{"formula": "HfZr2Pt2NiAl3", "sg": "Imm2", "xc": "DFT (r2SCAN)", "electronic DOS in a window of about ±0.4 eV centered on the Fermi energy [states/eV per atom]": 0.405}
{"formula": "Ta2MnPd9", "sg": "P4/mmm", "xc": "DFT (r2SCAN)", "electronic DOS in a window of about ±0.4 eV centered on the Fermi energy [states/eV per atom]": 0.489, "spin polarization P close to the Fermi level [%]": 5.89, "VRH shear modulus G [GPa]": 89.01, "aggregate Young's modulus Y (VRH) [GPa]": 232.2, "stiffness matrix element C11 [GPa]": 287.6, "stiffness matrix element C12 [GPa]": 160.2}
{"formula": "MoNb₂Ta₂P₅", "sg": "P-6m2", "xc": "DFT (r2SCAN)", "electronic DOS in a window of about ±0.4 eV centered on the Fermi energy [states/eV per atom]": 0.287}
{"formula": "Cd4Ag4Bi3Sb", "sg": "I4mm", "xc": "DFT (LDA)", "electronic DOS in a window of about ±0.4 eV centered on the Fermi energy [states/eV per atom]": 0.320}
{"formula": "HgCdSe₂", "sg": "P4/mmm", "case": "under 1.5 GPa pressure", "xc": "TM", "electronic DOS in a window of about ±0.4 eV centered on the Fermi energy [states/eV per atom]": 0.384}
{"formula": "Zr3InN2", "sg": "P63/mmc", "case": "at 16 GPa", "xc": "DFT (r2SCAN)", "electronic DOS in a window of about ±0.4 eV centered on the Fermi energy [states/eV per atom]": 0.440}
{"formula": "FeScGe", "sg": "I4/mmm", "case": "nonmagnetic calculation", "xc": "DFT (LDA)", "electronic DOS in a window of about ±0.4 eV centered on the Fermi energy [states/eV per atom]": 0.634}
{"formula": "Cu₂CeLaGe₂", "sg": "P-6m2", "xc": "hybrid DFT (HSE06)", "electronic DOS in a window of about ±0.4 eV centered on the Fermi energy [states/eV per atom]": 0.239, "spin polarization P close to the Fermi level [%]": 14.14, "maximum local spin moment [Bohr magnetons]": 1.002}
{"formula": "Ni₃CoHf₄Ge₄", "sg": "I-42m", "xc": "DFT (PBEsol)", "electronic DOS in a window of about ±0.4 eV centered on the Fermi energy [states/eV per atom]": 0.618}
{"formula": "AlNiCo₈Nb₂", "sg": "P3m1", "xc": "DFT (PBEsol)", "electronic DOS in a window of about ±0.4 eV centered on the Fermi energy [states/eV per atom]": 1.376, "spin polarization P close to the Fermi level [%]": -11.20, "maximum local spin moment [Bohr magnetons]": 1.074}
{"formula": "V2Mn2FeAl", "sg": "Cmcm", "case": "on the lattice of Nb2Mn2FeAl", "xc": "DFT (r2SCAN)", "remark": "doubtful", "electronic DOS in a window of about ±0.4 eV centered on the Fermi energy [states/eV per atom]": 0.826, "spin polarization P close to the Fermi level [%]": -18.88, "maximum local spin moment [Bohr magnetons]": 2.654}
{"formula": "NiPd₇", "sg": "Fm-3m", "case": "FM ordering", "xc": "mBEEF", "electronic DOS in a window of about ±0.4 eV centered on the Fermi energy [states/eV per atom]": 1.173, "spin polarization P close to the Fermi level [%]": -48.88, "maximum local spin moment [Bohr magnetons]": 1.135}